Computed values

formula; case; theory; remark; result
the gas-phase ligand exchange Ga(CH3)3 + SiH3N(CH3)2 → Ga(N(CH3)2)(CH3)2 + SiH3CH3; -; CCSD(T)//ωB97X-D3(BJ); not checked against measurements; reaction enthalpy at 298 K -22.5 kJ/mol
gas-phase reaction SiHMe(OEt)2 + NH3 → SiMe(NH2)(OEt)2 + H2; -; PBE0-D3(BJ); -; "reaction enthalpy at 298 K -57.1 kJ/mol; reaction entropy at 298 K and 1 bar -31 J/(mol K)"
gas-phase reaction Si5H12 + H2O → Si(SiH3)3(OH) + SiH4; -; CCSD(T)//PBE0-D3(BJ); not checked against measurements; reaction enthalpy at 298 K -44.7 kJ/mol
gas-phase conversion of MoO2I2 to MoO2ClI via protonolysis by HCl with release of HI; -; PBE0-D3(BJ)//ωB97X-D3(BJ); the same calculation in ωB97M-V missed its lab check on transition metals' reaction enthalpies; reaction enthalpy at 298 K 3.7 kJ/mol
gas-phase reaction WCl5 + H2 → WHCl4 + HCl; -; r2SCAN-D4//PBE0-D3(BJ); "not checked against measurements; spin-orbit coupling is treated only roughly"; reaction enthalpy at 298 K 89.9 kJ/mol
the gas-phase reaction Ca(OiPr)2 → CaH(OiPr) + Me2CO; -; ωB97M(2)//PBE0-D3(BJ); not checked against measurements; reaction enthalpy at 298 K 211.1 kJ/mol
the gas-phase reaction CH2CHCHCH2 → CH2CHCHCH + H; -; CCSD(T)//PBE0-D3(BJ); not checked against measurements; reaction enthalpy at 298 K 466.6 kJ/mol
gas-phase silylation Pt(CH3)3Cp + SiH4 → Pt(SiH3)(CH3)3 + CpH; -; PW6B95-D3(BJ)//ωB97X-D3(BJ); "not checked against measurements; a species has a lower, rearranged form"; reaction enthalpy at 298 K 74.1 kJ/mol
exchange reaction PtCl2(CO)2(g) + SiH2I2(g) → PtClI(CO)2(g) + SiH2ClI(g); -; ωB97M-V//ωB97X-D3(BJ); not checked against measurements; "reaction enthalpy at 298 K -52.5 kJ/mol; Gibbs energy of reaction at 100 °C and 1 bar -56.3 kJ/mol; Gibbs energy of reaction at 200 °C and 1 bar -57.2 kJ/mol; Gibbs energy of reaction at 300 °C and 1 bar -58.1 kJ/mol; Gibbs energy of reaction at 400 °C and 1 bar -59.0 kJ/mol"
gas-phase reaction CH3C(CH2)NCH2 → CH3CCH2 + CH2N; -; RPBE//PBE0-D3(BJ); not checked against measurements; reaction enthalpy at 298 K 309.4 kJ/mol
gas-phase reaction Co(iPr-amd)2 → Co(iPr-amd) + iPr-amd; iPr-amd: N,N'-diisopropylacetamidinate; r2SCAN-D4//PBE0-D3(BJ); not checked against measurements; reaction enthalpy at 298 K 396.6 kJ/mol
gas-phase reaction SiCl3OCH3 → SiHCl3 + HCHO; -; RPBE//PBE0-D3(BJ); -; reaction enthalpy at 298 K 152.8 kJ/mol
the gas-phase silylation MoO2Cl2 + SiH4 → MoO2(SiH3)Cl + HCl; -; r2SCAN-D4//ωB97X-D3(BJ); "not checked against measurements; a species has a lower, rearranged form"; reaction enthalpy at 298 K 122.1 kJ/mol
gas-phase reaction CoCp2 + Si(OH)4 → Co(OSi(OH)3)Cp + CpH; "second reactant: a molecular model of a silanol, in a model with no Si-H; surface modeled: silica"; ωB97M-V//ωB97X-D3(BJ); not checked against measurements; "reaction enthalpy at 298 K 59.1 kJ/mol; Gibbs energy of reaction at 100 °C and 1 bar 43.3 kJ/mol; Gibbs energy of reaction at 200 °C and 1 bar 40.2 kJ/mol; Gibbs energy of reaction at 300 °C and 1 bar 37.3 kJ/mol; Gibbs energy of reaction at 400 °C and 1 bar 34.6 kJ/mol"
gas-phase reaction EtCpH → cyclo[C(CHCH3)CHCHCHCH] + H2; EtCpH: 1-ethylcyclopentadiene; optB88-vdW//PBE0-D3(BJ); not checked against measurements; reaction enthalpy at 298 K 82.8 kJ/mol
the gas-phase protolysis Mo(CH2CHCH2)Cp(CO)2 + N2H4 → Mo(CH2CHCH2)(NH2NH)(CO)2 + CpH; -; PW6B95-D3(BJ)//ωB97X-D3(BJ); the same calculation in ωB97M-V missed its lab check on transition metals' reaction enthalpies; reaction enthalpy at 298 K 142.3 kJ/mol
gas-phase reaction MoO2Br2 + Si(OOH)(OSiH3)3 → MoO2(OOSi(OSiH3)3)Br + HBr; "second reactant: a molecular model of a hydroperoxide; surface modeled: silica"; r2SCAN-D4//ωB97X-D3(BJ); "not checked against measurements; the new group bends back onto the metal, which a surface may not allow"; reaction enthalpy at 298 K -3.5 kJ/mol
gas-phase reaction In(nPr)Cl2 → InHCl2 + propene; -; ωB97M(2)//PBE0-D3(BJ); not checked against measurements; reaction enthalpy at 298 K 109.7 kJ/mol
gas-phase reaction AlMe2(iBu) → AlHMe2 + Me2C=CH2; -; r2SCAN-D4//PBE0-D3(BJ); not checked against measurements; reaction enthalpy at 298 K 105.2 kJ/mol
gas-phase reaction Si(CH3)2(N(CH3)2)2 + SiH3NHSiH3 → Si(CH3)2(N(CH3)2)(N(SiH3)2) + HN(CH3)2; "second reactant: a molecular model of an imide bridge; surface modeled: silicon nitride"; ωB97M-V//ωB97X-D3(BJ); not checked against measurements; "reaction enthalpy at 298 K -21.3 kJ/mol; Gibbs energy of reaction at 100 °C and 1 bar -15.5 kJ/mol; Gibbs energy of reaction at 200 °C and 1 bar -14.8 kJ/mol; Gibbs energy of reaction at 300 °C and 1 bar -14.1 kJ/mol; Gibbs energy of reaction at 400 °C and 1 bar -13.6 kJ/mol"
gas-phase oxidative addition Ru(chd)(CO)2 + CH4 → RuH(CH3)(chd)(CO)2; chd: 1,3-cyclohexadiene; PBE0-D3(BJ)//ωB97X-D3(BJ); "the same calculation in ωB97M-V missed its lab check on transition metals' reaction enthalpies; a species has a lower, rearranged form"; reaction enthalpy at 298 K 48.0 kJ/mol
abstraction reaction YCl3 + SiH3 → YCl2 + SiH3Cl in the gas phase; -; ωB97M-V//ωB97X-D3(BJ); this method missed its lab check on transition metals' reaction enthalpies; "reaction enthalpy at 298 K 55.0 kJ/mol; Gibbs energy of reaction at 100 °C and 1 bar 53.6 kJ/mol; Gibbs energy of reaction at 200 °C and 1 bar 52.8 kJ/mol; Gibbs energy of reaction at 300 °C and 1 bar 52.0 kJ/mol; Gibbs energy of reaction at 400 °C and 1 bar 51.2 kJ/mol"
the gas-phase ligand exchange Rh(acac)3 + AlH3 → RhH(acac)2 + AlH2(acac); acac: acetylacetonate; PW6B95-D3(BJ)//ωB97X-D3(BJ); not checked against measurements; reaction enthalpy at 298 K -202.5 kJ/mol
gas-phase reaction Mo(PhEt)2 → Mo(PhEt) + PhEt; PhEt: ethylbenzene; ωB97M(2)//PBE0-D3(BJ); not checked against measurements; reaction enthalpy at 298 K 390.0 kJ/mol